Computed values

ZrSiO4 (I41/amd), Si vacancy defect (Vac_Si), charge 0, spin 1, about C1 symmetry, nucleus: Zr with 8 O at 1.97 to 2.37 Å, 4.27 Å from the atom with the most spin | r2SCAN on HSE06 geometries (remark: a lower, rearranged state exists; the state is in doubt; the isotropic part lacks core polarization; in a test radical the isotropic part was over 25% off the all-electron value) | Zr-91 spin-dipolar hyperfine constant A_dip (A∥ = A_iso + 2A_dip): -0.76 MHz
baddeleyite (ZrO2), Hf–O defect pair (Hf_Zr–O_i), charge -1, spin 1/2, about C1 symmetry, nucleus: Zr with 8 O at 2.06 to 2.37 Å, 2.35 Å from the atom with the most spin | r2SCAN on HSE06 geometries (remark: this charge is never the stable one; the isotropic part lacks core polarization; in a test radical the isotropic part was over 25% off the all-electron value) | Zr-91 spin-dipolar hyperfine constant A_dip (A∥ = A_iso + 2A_dip): -0.35 MHz
corundum (Al2O3), Ca–Zr defect pair (Ca_Al–Zr_Al), charge -1, spin 1/2, about C3 symmetry, nucleus: Zr with 6 O at 2.07 to 2.14 Å, part of the defect and with the most spin | HSE (remark: hardly checked against measurements for such a metal; the orbital term is left out, and may be large; the isotropic part lacks core polarization) | Zr-91 spin-dipolar hyperfine constant A_dip (A∥ = A_iso + 2A_dip): -20.5 MHz
HfZrO4 (Pc), Ga–Ga defect pair (Ga_Hf–Ga_Hf), polar orthorhombic phase, Hf and Zr in alternate (001) planes, charge -1, spin 1/2, about C1 symmetry, nucleus: Zr with 7 O at 2.03 to 2.29 Å, 2.19 Å from the atom with the most spin | r2SCAN on HSE06 geometries (remark: this charge is never the stable one; the isotropic part lacks core polarization; in a test radical the isotropic part was over 25% off the all-electron value) | Zr-91 spin-dipolar hyperfine constant A_dip (A∥ = A_iso + 2A_dip): -0.47 MHz
hexagonal La2O3, Al–Zr defect pair (Al_La–Zr_La), charge 0, spin 1/2, about Cs symmetry, nucleus: Zr with 5 O at 2.05 to 2.34 Å and 1 Al at 3.12 Å, part of the defect and with the most spin | HSE (remark: hardly checked against measurements for such a metal; this charge is never the stable one; the orbital term is left out, and may be large; the isotropic part lacks core polarization) | Zr-91 spin-dipolar hyperfine constant A_dip (A∥ = A_iso + 2A_dip): -4.82 MHz